Simulation summary

| compound | space group | method | result |
|---|---|---|---|
| Ti3Nb2MoB4 | Amm2 | r2SCAN | Ti 3d projected DOS at the Fermi level (states/eV per Ti atom) 0.99; Nb 4d projected DOS at the Fermi level (states/eV per Nb atom) 0.60; Mo 4d projected DOS at the Fermi level (states/eV per Mo atom) 0.46; B 2p projected DOS at the Fermi level (states/eV per B atom) 0.11 |
| Sc3Zn4Al2 | C2/m | r2SCAN | Sc 3d projected DOS at the Fermi level (states/eV per Sc atom) 1.09; Zn 3d projected DOS at the Fermi level (states/eV per Zn atom) 0.016; Al 3p projected DOS at the Fermi level (states/eV per Al atom) 0.26 |
| La4Ir3Ga | Pmm2 | r2SCAN | La 5d projected DOS at the Fermi level (states/eV per La atom) 0.51; La 4f projected DOS at the Fermi level (states/eV per La atom) 0.056; Ir 5d projected DOS at the Fermi level (states/eV per Ir atom) 0.22; Ga 4s projected DOS at the Fermi level (states/eV per Ga atom) 0.020; Ga 4p projected DOS at the Fermi level (states/eV per Ga atom) 0.56 |
| Y6BiAs2P3 | C2/m | r2SCAN | Y 4d projected DOS at the Fermi level (states/eV per Y atom) 0.12; Bi 6s projected DOS at the Fermi level (states/eV per Bi atom) 0.00; Bi 6p projected DOS at the Fermi level (states/eV per Bi atom) 0.18; As 4s projected DOS at the Fermi level (states/eV per As atom) 0.00; As 4p projected DOS at the Fermi level (states/eV per As atom) 0.073; P 3p projected DOS at the Fermi level (states/eV per P atom) 0.061 |
| Ta2Nb4Mo | P-1 | r2SCAN | Ta 5d projected DOS at the Fermi level (states/eV per Ta atom) 1.09; Nb 4d projected DOS at the Fermi level (states/eV per Nb atom) 1.02; Mo 4d projected DOS at the Fermi level (states/eV per Mo atom) 0.67 |
| tetragonal Hf$_2$Co$_2$Ag | #127 | r2SCAN | Hf 5d projected DOS at the Fermi level (states/eV per Hf atom) 0.86; Co 3d projected DOS at the Fermi level (states/eV per Co atom) 0.44; Ag 4d projected DOS at the Fermi level (states/eV per Ag atom) 0.056 |
| tetragonal Sc$_5$Al$_2$Sn | #140 | r2SCAN | Sc 3d projected DOS at the Fermi level (states/eV per Sc atom) 0.77; Al 3p projected DOS at the Fermi level (states/eV per Al atom) 0.26; Sn 5s projected DOS at the Fermi level (states/eV per Sn atom) 0.001; Sn 5p projected DOS at the Fermi level (states/eV per Sn atom) 0.076 |
| hexagonal Nb$_2$BS | #194 | r2SCAN | Nb 4d projected DOS at the Fermi level (states/eV per Nb atom) 0.52; B 2p projected DOS at the Fermi level (states/eV per B atom) 0.080; S 3p projected DOS at the Fermi level (states/eV per S atom) 0.10 |
| La4Pd3Te8 | P-4m2 | r²SCAN+rVV10 | La 5d projected DOS at the Fermi level (states/eV per La atom) 0.069; La 4f projected DOS at the Fermi level (states/eV per La atom) 0.040; Pd 4d projected DOS at the Fermi level (states/eV per Pd atom) 0.032; Te 5s projected DOS at the Fermi level (states/eV per Te atom) 0.008; Te 5p projected DOS at the Fermi level (states/eV per Te atom) 0.18 |
| cubic Hf$_6$Zr$_2$N | #225 | r2SCAN | Hf 5d projected DOS at the Fermi level (states/eV per Hf atom) 0.80; Zr 4d projected DOS at the Fermi level (states/eV per Zr atom) 1.11; N 2p projected DOS at the Fermi level (states/eV per N atom) 0.046 |
| orthorhombic La$_2$Pt$_3$In$_5$ | #36 | r2SCAN | La 5d projected DOS at the Fermi level (states/eV per La atom) 0.76; La 4f projected DOS at the Fermi level (states/eV per La atom) 0.10; Pt 5d projected DOS at the Fermi level (states/eV per Pt atom) 0.23; In 5s projected DOS at the Fermi level (states/eV per In atom) 0.064; In 5p projected DOS at the Fermi level (states/eV per In atom) 0.48 |
| monoclinic VSiP | #12 | r2SCAN | V 3d projected DOS at the Fermi level (states/eV per V atom) 0.47; Si 3p projected DOS at the Fermi level (states/eV per Si atom) 0.034; P 3p projected DOS at the Fermi level (states/eV per P atom) 0.031 |
| orthorhombic Ca$_2$RhCuSn$_4$ | #38 | r2SCAN | Ca 3d projected DOS at the Fermi level (states/eV per Ca atom) 0.28; Rh 4d projected DOS at the Fermi level (states/eV per Rh atom) 0.35; Cu 3d projected DOS at the Fermi level (states/eV per Cu atom) 0.098; Sn 5s projected DOS at the Fermi level (states/eV per Sn atom) 0.063; Sn 5p projected DOS at the Fermi level (states/eV per Sn atom) 0.31 |
| LaPdGe | P-6m2 | r2SCAN | La 5d projected DOS at the Fermi level (states/eV per La atom) 0.68; La 4f projected DOS at the Fermi level (states/eV per La atom) 0.099; Pd 4d projected DOS at the Fermi level (states/eV per Pd atom) 0.30; Ge 4s projected DOS at the Fermi level (states/eV per Ge atom) 0.016; Ge 4p projected DOS at the Fermi level (states/eV per Ge atom) 0.81 |
| orthorhombic MgCoGa$_4$ | #51 | r2SCAN | Co 3d projected DOS at the Fermi level (states/eV per Co atom) 0.38; Ga 4s projected DOS at the Fermi level (states/eV per Ga atom) 0.027; Ga 4p projected DOS at the Fermi level (states/eV per Ga atom) 0.16 |
| tetragonal LaTiN$_2$ | #129 | r2SCAN | La 5d projected DOS at the Fermi level (states/eV per La atom) 0.58; La 4f projected DOS at the Fermi level (states/eV per La atom) 0.095; Ti 3d projected DOS at the Fermi level (states/eV per Ti atom) 0.49; N 2p projected DOS at the Fermi level (states/eV per N atom) 0.057 |
| trigonal Ca$_3$Au$_4$In$_2$Ga$_2$ | #164 | r2SCAN | Ca 3d projected DOS at the Fermi level (states/eV per Ca atom) 0.38; Au 5d projected DOS at the Fermi level (states/eV per Au atom) 0.088; In 5s projected DOS at the Fermi level (states/eV per In atom) 0.063; In 5p projected DOS at the Fermi level (states/eV per In atom) 0.51; Ga 4s projected DOS at the Fermi level (states/eV per Ga atom) 0.037; Ga 4p projected DOS at the Fermi level (states/eV per Ga atom) 0.91 |
| Cu3Au4Ga | Cmmm | r2SCAN | Cu 3d projected DOS at the Fermi level (states/eV per Cu atom) 0.10; Au 5d projected DOS at the Fermi level (states/eV per Au atom) 0.084; Ga 4s projected DOS at the Fermi level (states/eV per Ga atom) 0.078; Ga 4p projected DOS at the Fermi level (states/eV per Ga atom) 0.40 |
| LaCu2GaSi | I4mm | r2SCAN | La 5d projected DOS at the Fermi level (states/eV per La atom) 0.63; La 4f projected DOS at the Fermi level (states/eV per La atom) 0.075; Cu 3d projected DOS at the Fermi level (states/eV per Cu atom) 0.11; Ga 4s projected DOS at the Fermi level (states/eV per Ga atom) 0.040; Ga 4p projected DOS at the Fermi level (states/eV per Ga atom) 0.48; Si 3p projected DOS at the Fermi level (states/eV per Si atom) 0.21 |
| Ba2SrSbO6 | Fm-3m | r2SCAN | Ba 5d projected DOS at the Fermi level (states/eV per Ba atom) 0.064; Sr 4d projected DOS at the Fermi level (states/eV per Sr atom) 0.019; Sb 5s projected DOS at the Fermi level (states/eV per Sb atom) 0.00; Sb 5p projected DOS at the Fermi level (states/eV per Sb atom) 0.005; O 2p projected DOS at the Fermi level (states/eV per O atom) 0.89 |
| tetragonal Pd$_{12}$Au$_3$Ga | #123 | r2SCAN | Pd 4d projected DOS at the Fermi level (states/eV per Pd atom) 1.18; Au 5d projected DOS at the Fermi level (states/eV per Au atom) 0.16; Ga 4s projected DOS at the Fermi level (states/eV per Ga atom) 0.12; Ga 4p projected DOS at the Fermi level (states/eV per Ga atom) 0.18 |
| tetragonal Hf$_3$Pd$_{12}$Al | #123 | r2SCAN | Hf 5d projected DOS at the Fermi level (states/eV per Hf atom) 0.15; Pd 4d projected DOS at the Fermi level (states/eV per Pd atom) 0.035; Al 3p projected DOS at the Fermi level (states/eV per Al atom) 0.14 |
| monoclinic Na$_2$Tl$_3$OsO$_6$ | #12 | r2SCAN | Tl 6s projected DOS at the Fermi level (states/eV per Tl atom) 0.026; Tl 6p projected DOS at the Fermi level (states/eV per Tl atom) 0.085; Os 5d projected DOS at the Fermi level (states/eV per Os atom) 0.98; O 2p projected DOS at the Fermi level (states/eV per O atom) 0.17 |
| orthorhombic Ti$_5$VN$_3$ | #65 | r2SCAN | Ti 3d projected DOS at the Fermi level (states/eV per Ti atom) 0.53; V 3d projected DOS at the Fermi level (states/eV per V atom) 0.74; N 2p projected DOS at the Fermi level (states/eV per N atom) 0.057 |